Calculated properties

Compound & Space group & Theory & Calculated band gap [eV] & experimental value \\
\hline
tetragonal BiOBr & P4/nmm & r2SCANh & 3.22 & band gap = 2.75 eV (indirect) \\